Simulation summary

With HSE06-D3(BJ)//r²SCAN+rVV10, we obtain for MoCl5 adsorbed on a full inhibitor layer of benzoic acid (bound by PhCOOH + NH2* → C7H5O2* + NH3; 4.3 per nm²) on amorphous Si3N4 with 4.3 NH2 and 4.3 NH per nm² (1.16 nm² cell) (remark: not checked against measurements; its electronic state is in doubt; one patch of a glass that a learned potential made; the slab has a lower form) an adsorption energy for molecular (undissociated) adsorption, negative if favorable of -0.56 eV.
Calculations on RuO4 adsorbed on a full inhibitor layer of (dimethylamino)trimethylsilane (bound by SiMe3(NMe2) + H* → SiC3H9* + C2H7N; 2.8 per nm²), less one molecule per cell, on amorphous SiO2 with 4.1 OH/nm² (simulation cell cross-section 1.45 nm²) with rev-vdW-DF2//r²SCAN+rVV10 (remark: not checked against measurements; one patch of a glass that a learned potential made; the slab has a lower form) yield an adsorption energy for molecular (undissociated) adsorption, negative if favorable of -0.37 eV.
Calculations on bis(ethylcyclopentadienyl)ruthenium adsorbed on a full inhibitor layer of bis(dimethylamino)dimethylsilane (bound by SiMe2(NMe2)2 → SiC4H12N* + C2H6N*; 1.3 per nm²), less one molecule per cell, on bare W(110) surface (simulation cell cross-section 1.48 nm²) with rev-vdW-DF2//r²SCAN+rVV10 (remark: not checked against measurements) yield an adsorption energy for molecular (undissociated) adsorption, negative if favorable of -2.83 eV.
With optB88-vdW//r²SCAN+rVV10, we obtain for HfCl4 adsorbed on a full inhibitor layer of 1,2,4-triazole (bound by triazole → C2H2N3* + ½ H2; 5.4 per nm²), less one molecule per cell, on bare Cu(111) surface (simulation cell cross-section 1.48 nm²) (remark: not checked against measurements; the inhibitors move aside, over an unknown barrier) an adsorption energy for molecular (undissociated) adsorption, negative if favorable of -1.69 eV.
With optB88-vdW//r²SCAN+rVV10, we obtain for HfI4 adsorbed on a full inhibitor layer of trimethoxy(propyl)silane (bound by Si(nPr)(OMe)3 + H* → SiC5H13O2* + CH4O; 2.5 per nm²), less one molecule per cell, on amorphous HfO2 with 6.7 OH/nm² (simulation cell cross-section 1.19 nm²) (remark: not checked against measurements; includes a rearrangement of the surface; one patch of a glass that a learned potential made) an adsorption energy for molecular (undissociated) adsorption, negative if favorable of -1.54 eV.
With r²SCAN+rVV10, we obtain for bis(cyclopentadienyl)ruthenium adsorbed on a full inhibitor layer of pyridine (bound by pyridine → pyridine*; 2.5 per nm²) on bare Ru(0001) surface (simulation cell cross-section 1.57 nm²) (remark: not checked against measurements) an adsorption energy for molecular (undissociated) adsorption, negative if favorable of -0.81 eV.
With optB88-vdW//r²SCAN+rVV10, we obtain for Mo(CO)6 adsorbed on a full inhibitor layer of butanethiol (bound by BuSH → C4H9S* + ½ H2; 5.9 per nm²), less one molecule per cell, on bare Mo(110) (1.54 nm² cell) (remark: not checked against measurements) an adsorption energy for molecular (undissociated) adsorption, negative if favorable of -0.49 eV.
Calculations on dicarbonyl(methylcyclopentadienyl)(nitrosyl)molybdenum adsorbed on a full inhibitor layer of acetic acid (bound by AcOH → C2H3O2* + ½ H2; 5.6 per nm²), less one molecule per cell, on bare (100) face of TiN (simulation cell cross-section 1.78 nm²) with r²SCAN+rVV10 (remark: not checked against measurements; its electronic state is in doubt) yield an adsorption energy for molecular (undissociated) adsorption, negative if favorable of -1.29 eV.
With r²SCAN+rVV10, we obtain for tetrakis(dimethylamido)hafnium adsorbed on a full inhibitor layer of ethanol (bound by EtOH + OH* → C2H5O* + H2O; 5.4 per nm²), less one molecule per cell, on amorphous Al2O3 with 7.2 OH per nm² (1.11 nm² cell) (remark: not checked against measurements; one patch of a glass that a learned potential made; the slab has a lower form) an adsorption energy for molecular (undissociated) adsorption, negative if favorable of -0.87 eV.